{"formula": "Hf3Si2C", "sg": "Cmmm", "xc": "r2SCAN meta-GGA", "cell volume per atom [Å^3/atom]": 15.7}
{"formula": "CaPb2S3", "sg": "#12", "xc": "r2SCAN+rVV10", "cell volume per atom [Å^3/atom]": 25.2}